HSE06 run on Cd3Se2Te in Imm2, sulfur dopant on a selenium site (SSe), 1 in 10 finished: calculated widest band gap in the vicinity of the Fermi level = 1.318 eV, calculated energy of the lowest unoccupied state relative to the highest occupied state = 1.318 eV
PBEsol run on Mo4Cr3 in Cmmm, W substituting for Mo (14-fold site), 1 in 16 finished: density of states within about 0.4 eV of the Fermi energy = 0.972 states/eV per atom